Calculations on Cd<sub>4</sub>Co (Ibam) with PET-OMat-S (machine-learned potential) yield an energy of formation of 0.14 eV/atom.
Calculations on VNi<sub>4</sub>Si<sub>5</sub> (P3m1) with PBEsol yield an energy of formation of -0.40 eV/atom.
With revTPSS, we obtain for Pb<sub>3</sub>Ge<sub>3</sub>Si<sub>2</sub> (R3m) (remark: doubtful: it includes the strain energy of another functional's geometry) an energy of formation of 0.29 eV/atom.
With PET-OMat-S (machine-learned potential), we obtain for Sc<sub>3</sub>Ir<sub>2</sub>Zn (P4/mmm) an energy of formation of -0.83 eV/atom.
With PBEsol, we obtain for Sc<sub>3</sub>Co<sub>2</sub>Ga (P4/mmm) (FM) an energy of formation of -0.46 eV/atom.
With HSE06, we obtain for Cu<sub>2</sub>CaGeTe<sub>4</sub> (I-4) (remark: doubtful: it includes the strain energy of another functional's geometry) an energy of formation of -0.47 eV/atom.
With RPA@r2SCAN, we obtain for Pt<sub>3</sub>Si<sub>4</sub> (C2/m) (remark: doubtful: it includes the strain energy of another functional's geometry) an energy of formation of -0.45 eV/atom.
With PET-OMat-S (machine-learned potential), we obtain for LiYbMn2P2 (P-3m1) (remark: not the ground state) an energy of formation of -0.79 eV/atom.
With r2SCAN-L, we obtain for MnCoSe<sub>2</sub> (P-4m2) (remark: doubtful: it includes the strain energy of another functional's geometry) an energy of formation of -0.41 eV/atom.
Calculations on In<sub>8</sub>N<sub>4</sub>P<sub>2</sub>SbAs (Cm) with PBEsol yield an energy of formation of 0.14 eV/atom.
Calculations on Nb<sub>6</sub>FeSn<sub>2</sub> (P-62m) with OFR2 (remark: doubtful: it includes the strain energy of another functional's geometry) yield an energy of formation of -0.10 eV/atom.
With SevenNet-l3i5 (machine-learned potential), we obtain for CaHfPb<sub>2</sub>O<sub>6</sub> (F-43m) an energy of formation of -2.01 eV/atom.
Calculations on Pt5Li4 (I4/mmm) with LAK (remark: doubtful: it includes the strain energy of another functional's geometry) yield an energy of formation of -0.48 eV/atom.
Calculations on HfCuSi (P63/mmc) with SevenNet-0 (machine-learned potential) yield an energy of formation of -0.57 eV/atom.
With PBEsol, we obtain for Sn<sub>4</sub>BiAs<sub>2</sub> (P1) an energy of formation of 0.02 eV/atom.
Calculations on Bi2SbTe4 (Imma) with optB86b-vdW (remark: doubtful: it includes the strain energy of another functional's geometry) yield an energy of formation of -0.12 eV/atom.
With PBEsol, we obtain for Zr<sub>2</sub>Zn<sub>3</sub>Al<sub>3</sub> (Pmmm) an energy of formation of -0.46 eV/atom.
With HSE06, we obtain for La3CdO4 (Pm-3m) (remark: doubtful: it includes the strain energy of another functional's geometry) an energy of formation of -2.38 eV/atom.
With SevenNet-0 (machine-learned potential), we obtain for MgZn<sub>5</sub>SiO<sub>8</sub> (Immm) an energy of formation of -1.79 eV/atom.
Calculations on Ag<sub>2</sub>Tl (Cmcm) with r2SCAN yield an energy of formation of 0.09 eV/atom.
Calculations on TaRuNi4 (F-43m) with SevenNet-0 (machine-learned potential) yield an energy of formation of -0.23 eV/atom.
Calculations on Al<sub>2</sub>SnN (P6<sub>3</sub>/mmc) with PBEsol yield an energy of formation of -0.26 eV/atom.
Calculations on Co<sub>7</sub>Pt (P-6m2) with PBEsol yield an energy of formation of -0.02 eV/atom.
Calculations on ordered Mg<sub>0.25</sub>Hg<sub>0.75</sub>Se<sub>0.75</sub>Te<sub>0.25</sub> (P3m1) with WC (remark: doubtful: it includes the strain energy of another functional's geometry) yield an energy of formation of -0.43 eV/atom.
Calculations on SbGa3N2P2 (P3m1) with MACE-MPA-0 (machine-learned potential) yield an energy of formation of 0.01 eV/atom.
Calculations on K<sub>2</sub>TeI<sub>2</sub>Br<sub>2</sub> (P4<sub>2</sub>/mnm) with r2SCAN yield an energy of formation of -1.26 eV/atom.
With SCAN+rVV10, we obtain for Nb<sub>3</sub>Fe<sub>8</sub>Zn (P3m1) (remark: not the ground state; doubtful: it includes the strain energy of another functional's geometry) an energy of formation of -0.03 eV/atom.
With PET-MAD-S 1.6 (machine-learned potential), we obtain for tricesium hexafluoroaluminate (I4/m) an energy of formation of -3.43 eV/atom.
Calculations on Sc<sub>2</sub>NbAs<sub>3</sub> (I4/mmm) with SCAN+rVV10 (remark: doubtful: the cell isn't fully relaxed) yield an energy of formation of -1.11 eV/atom.
Calculations on Ag<sub>2</sub>Te<sub>2</sub>Se (C2/m) with HSE06 (remark: doubtful: it includes the strain energy of another functional's geometry) yield an energy of formation of 0.02 eV/atom.
With LDA, we obtain for Na<sub>2</sub>Li<sub>2</sub>IrO<sub>4</sub> (C2/m) (remark: doubtful: it includes the strain energy of another functional's geometry) an energy of formation of -1.69 eV/atom.
With r2SCAN+rVV10, we obtain for Ba<sub>2</sub>CdB<sub>2</sub>O<sub>6</sub> (R-3m) (remark: doubtful: it includes the strain energy of another functional's geometry) an energy of formation of -2.77 eV/atom.